ScMgSe2 in P4/mmm, #123 / GGA-PBEsol (remark: doubtful) / resistivity from phonons at 300 K (in the basal plane): 33.92 μΩ cm / resistivity from phonons at 300 K (along c): 23.91 μΩ cm / electron-phonon coupling constant λ: 0.503 / electrons' mean free path at 300 K: 6.035 nm
InTi2Mo in P4/mmm / r²SCAN / resistivity from phonons at 300 K (in the basal plane): 35.37 μΩ cm / resistivity from phonons at 300 K (along c): 41.62 μΩ cm / electron-phonon coupling constant λ: 0.531 / electrons' mean free path at 300 K: 4.833 nm
Pt3Nb in P63/mmc, #194 / r²SCAN / resistivity from phonons at 300 K (in the basal plane): 36.98 μΩ cm / resistivity from phonons at 300 K (along c): 52.74 μΩ cm / electron-phonon coupling constant λ: 0.459 / electrons' mean free path at 300 K: 7.420 nm
PdNiCuAl in I-4m2 / r²SCAN / resistivity from phonons at 300 K (in the basal plane): 5.772 μΩ cm / resistivity from phonons at 300 K (along c): 2.845 μΩ cm / electron-phonon coupling constant λ: 0.154 / electrons' mean free path at 300 K: 25.87 nm
HfZr2Cu in P4/mmm / r²SCAN / resistivity from phonons at 300 K (in the basal plane): 34.92 μΩ cm / resistivity from phonons at 300 K (along c): 57.53 μΩ cm / electron-phonon coupling constant λ: 0.357 / electrons' mean free path at 300 K: 5.260 nm
Al4GaPdSc in P4/mmm, #123 / r²SCAN / resistivity from phonons at 300 K (in the basal plane): 10.75 μΩ cm / resistivity from phonons at 300 K (along c): 24.43 μΩ cm / electron-phonon coupling constant λ: 0.313 / electrons' mean free path at 300 K: 12.23 nm
LaRuSn in P4/nmm / r²SCAN / resistivity from phonons at 300 K (in the basal plane): 116.5 μΩ cm / resistivity from phonons at 300 K (along c): 101.1 μΩ cm / electron-phonon coupling constant λ: 0.871 / electrons' mean free path at 300 K: 1.931 nm
ZnBa2 in I4/mmm, #139 / r²SCAN / resistivity from phonons at 300 K (in the basal plane): 41.33 μΩ cm / resistivity from phonons at 300 K (along c): 55.05 μΩ cm / electron-phonon coupling constant λ: 0.499 / electrons' mean free path at 300 K: 4.550 nm
Ru5Ta in P-62m, #189 / GGA-PBEsol / resistivity from phonons at 300 K (in the basal plane): 32.42 μΩ cm / resistivity from phonons at 300 K (along c): 23.24 μΩ cm / electron-phonon coupling constant λ: 0.663 / electrons' mean free path at 300 K: 2.997 nm
CuTa5 in P4/mmm, #123 / GGA-PBEsol / resistivity from phonons at 300 K (in the basal plane): 22.33 μΩ cm / resistivity from phonons at 300 K (along c): 52.95 μΩ cm / electron-phonon coupling constant λ: 0.833 / electrons' mean free path at 300 K: 2.948 nm
Al8HfZr3 in P3m1, #156 / GGA-PBEsol (remark: doubtful) / resistivity from phonons at 300 K (in the basal plane): 43.20 μΩ cm / resistivity from phonons at 300 K (along c): 39.84 μΩ cm / electron-phonon coupling constant λ: 0.170 / electrons' mean free path at 300 K: 10.32 nm
BaCaAuGa in R3m, on the lattice of BaCaIrGa / GGA-PBEsol / resistivity from phonons at 300 K (in the basal plane): 87.12 μΩ cm / resistivity from phonons at 300 K (along c): 102.9 μΩ cm / electron-phonon coupling constant λ: 0.653 / electrons' mean free path at 300 K: 2.770 nm